Calculated properties

1. (001) orthorhombic scandium platinum silicide Sc$_3$PtSi$_3$ surface (space group Pnma, #62), Si-terminated, with Sc beneath: r2SCAN meta-GGA mean of the two principal surface stresses (tension positive) 0.0 N/m
2. M'-LuTaO4 (space group P2/c), O vacancy, site 4g at 0.27 0.43 -0.0, in the growth that favours it most: r2SCAN with HSE06 band edges (remark: further charges may be stable) energy of formation for net charge +2 with the electron chemical potential at the VBM -5.92 eV, energy of formation for net charge +1 with the electron chemical potential at the VBM -2.08 eV, energy of formation for net charge 0 with the electron chemical potential at the VBM 1.67 eV, energy of formation for net charge -1 with the electron chemical potential at the VBM 6.59 eV, energy of formation for net charge -2 with the electron chemical potential at the VBM 11.84 eV
3. (101) tetragonal silver magnesium gallium telluride AgMg$_2$GaTe$_4$ surface (space group I$\bar{4}$2m, #121), terminated by a half-occupied layer of Ag, with Te beneath, from the bulk band edges: HSE06 hybrid DFT VBM depth below vacuum 5.76 eV
4. Ag3P11 (space group Cm), P vacancy, site 4b at 0.33 0.28 0.27: DD-RSH-CAM (remark: further charges may be stable) transition level ε(+/−) measured from the VBM 0.97 eV, transition level ε(+/−) measured down from the CBM 0.49 eV